{"formula": "Ga7AlSb8", "sg": "R3m", "xc": "PET-OMAD-S (machine-learned potential)", "formation energy [eV per atom]": -0.12}
{"formula": "Ba1 Ca1 Fe1 O5 Sr1", "sg": "Imm2", "case": "pressure: 2 GPa", "xc": "r²SCAN", "density of states within about 0.2 eV of the Fermi level [states/eV per atom]": 0.287, "spin polarisation near the Fermi level [%]": 99.71, "largest spin moment on one atom [μB]": 3.345}
{"formula": "Pt4 Si3 Sn1 Ti4", "sg": "I4̄2m", "xc": "r2SCAN50", "theoretical smallest direct gap [eV]": 3.521}
{"formula": "Al2 Sn1 Te1", "sg": "I4̄2d", "xc": "PBEsol", "volume [Å³ per atom]": 30.0}